First-principles data

Formula	Space group	Theory	Density of states within about 0.4 eV of the Fermi level [states/eV per atom]
V₂FeGa	Ama2, No. 40	HSE06	0.453